DFT results

Q: What does PET-OMat-S (machine-learned potential) give for NbVSi2 in Pmmm, No. 47?
A: The ΔEf is -0.28 eV/atom.

Q: What does PET-OMat-S (machine-learned potential) give for Co3GaSnS2 in R-3m, No. 166?
A: The ΔEf is -0.37 eV/atom.